According to r2SCAN ΔSCF, Zr_Ga in zinc-blende gallium monoarsenide (charge +1, atom: As with 4 Ga at 2.45 to 2.46 Å, 4.7 Å from the defect) (remark: such values missed their lab check; one k-point can split like atoms by about 0.3 eV) has an As 3d core-level binding energy shift from the defect-free crystal of 0.22 eV, an As 3d BE shift due to initial-state effects, relative to the perfect lattice of 0.22 eV and a screening contribution to the As 3d binding-energy shift with respect to the pristine crystal of 0.00 eV. According to PBEsol ΔSCF on r2SCAN geometries, As on Si's site next to interstitial F in diamond cubic Si (Fd-3m) (charge 0, atom: As with 4 Si at 2.41 to 2.63 Å, part of the defect) (remark: such values missed their lab check; one k-point can split like atoms by about 0.3 eV) has an As 3d core-level shift with respect to As_Si in the +1 charge state of -0.67 eV. According to HSE06 ΔSCF on r2SCAN geometries, H_i in zinc-blende boron monoarsenide (charge -1, atom: As with 3 B at 2.06 Å, 4.0 Å from the defect) (remark: such values missed their lab check) has an As 3d core-level binding energy shift from the defect-free crystal of -1.69 eV. According to PBEsol ΔSCF on HSE06 geometries, an As atom (bonded to 1 Ga at 2.46 Å, 1 Al at 2.51 Å and 1 In at 2.69 Å; 0.0 Å from the defect's centre; 0.8 Å into the In0.5Ga0.5As from the interface) at an As dangling bond (backed by one Al, one Ga and one In) (charge -1; 0.8 Å into the In0.5Ga0.5As from the interface) in a stack of Al2O3 film on the As-terminated In0.5Ga0.5As(001) substrate (remark: atoms' shifts narrowly missed their lab check; one small model of the interface; the alloy is an ordered stand-in) has an As 3d binding energy minus its average over interior sites of the In0.5Ga0.5As without the defect of -0.55 eV, an initial-state As 3d CLS vs. the mean line of the defect-free In0.5Ga0.5As interior of -0.58 eV and a contribution of final-state effects to the arsenic 3d XPS peak shift from the mean position inside the In0.5Ga0.5As without the defect of 0.03 eV. According to PBEsol ΔSCF on r2SCAN geometries, Cu_Ga in CuAu-I ordered In0.5Ga0.5As (P-4m2, No. 115) (In and Ga in alternate (001) planes (the real alloy is mostly random), charge -2, atom: As with 1 Cu at 2.39 Å, 1 Ga at 2.44 Å and 2 In at 2.59 Å, 2.4 Å from the defect) (remark: such values missed their lab check; one k-point can split like atoms by about 0.3 eV) has an As 3d core-level binding energy shift from the defect-free crystal of -0.73 eV. At the PBEsol ΔSCF on r2SCAN geometries level, the Ga_i-As_N complex in hexagonal gallium mononitride (charge +3, atom: As with 5 Ga at 2.29 to 2.46 Å, part of the defect) (remark: such values missed their lab check) shows an As 3d core-level shift with respect to As_Ga in the +2 charge state of -2.99 eV.